| compound | system | functional | remark | result |
|---|---|---|---|---|
| Si–N bond-breaking reaction between HCl and Si(NHSiH3)2(OH)-NHSiH3 (silicon nitride in the cluster approximation) under aqueous conditions | reactants plus 3 explicit H2O, preformed etchant complex conc. 1 M, associative mechanism | r²SCAN-D4/SMD//B3LYP-D4 | this method missed its lab check; ωB97M-V's Si-N barriers are far below those from measured etch rates | largest free energy barrier at 25 °C measured from the reactants or any preceding minimum 52.2 kJ mol⁻¹; log10 of the per-bond transition state theory rate in s⁻¹ at 25 °C with 1 M preformed etchant complex 3.7 |
| oxidation of the Si–Si bond in the silicon cluster model Si(OH)3-SiH2OH by HO2⁻ in aqueous solution | microsolvated by 3 additional H2O, etchant at 1 M, multistep oxidative route, not the lowest identified | PBE0-D3(BJ)/SMD//B3LYP-D4 | this method missed its lab check | largest free energy barrier at 25 °C measured from the reactants or any preceding minimum 35.2 kJ mol⁻¹ |
| Si-C cleavage by HF(aq) in Si(OH)3-CH2CH2SiH3 (cluster model for SiC or SiCO) | 3 further explicit waters, etchant at 1 mol/L, a second alternative to the lowest path found, dissociative path | r²SCAN-D4/SMD//B3LYP-D4 | this method missed its lab check | largest free energy barrier at 25 °C measured from the reactants or any preceding minimum 160.8 kJ mol⁻¹ |
| the aqueous cleavage of the Si-O bond of Si(OH)2F-OSi(OH)3 (a cluster model of SiO2) by water (helped by acetic acid) | 3 further explicit waters, etchant at 1 mol/L, associative path | ωB97M-V/C-PCM//B3LYP-D4 | this method missed its lab check | largest free energy barrier at 25 °C measured from the reactants or any preceding minimum 59.8 kJ mol⁻¹; log₁₀(k_TST/s⁻¹) per bond (25 °C, [etchant] = 1 M) 2.3 |